Simulation summary

r²SCAN+U+rVV10 gives Cu3Tl2Br8 (C2/m, #12) an interband part of Im ε(ω) at a photon energy of 0.5 eV of 17, an interband part of Im ε(ω) at a photon energy of 0.75 eV of 15, an interband part of Im ε(ω) at a photon energy of 1 eV of 9.6, an interband part of Im ε(ω) at a photon energy of 1.25 eV of 7.0, an interband part of Im ε(ω) at a photon energy of 1.5 eV of 6.3 and an interband part of Im ε(ω) at a photon energy of 2 eV of 3.5.